Q: What does r²SCAN give for hexagonal Ti4HfSc (space group No. 174) (remark: doubtful: the cell and its end members may not have kept one structure)?
A: The formation energy referenced to the P-62m phases of ScTi5 and ScHf5 is 21.51 meV/atom.